| compound | space group | method | lowest ligand-field (d→d) transition energy in the Bethe-Salpeter approach [eV] |
|---|---|---|---|
| InCr(BO3)2 | R-3 | the spin-polarised Bethe-Salpeter equation (on G0W0's levels from HSE06) | 1.99 |